gas-phase Co(acac)2 + CH$_3$OH ⟶ Co(CH$_3$O)(acac) + H(acac), Hacac: acetylacetone (enol), acac: acetylacetonate by collision-limit rate theory on ωB97M-V//ωB97X-D3(BJ) (remark: this method missed its lab check on rates; no saddle was found, and the real rate may be far lower) -> upper bound on log10(reaction probability per collision) at 100 °C (high-pressure limit) -15.0, upper bound on log10(reaction probability per collision) at 200 °C (high-pressure limit) -11.4, upper bound on log10(reaction probability per collision) at 300 °C (high-pressure limit) -9.1, upper bound on log10(reaction probability per collision) at 400 °C (high-pressure limit) -7.4